Computed values

We ran revPBE+D3(BJ) on a two-dimensional structure of InSbSeTe2 [R3m, No. 160] (2 layers) and found that its electron affinity is 4.80 eV.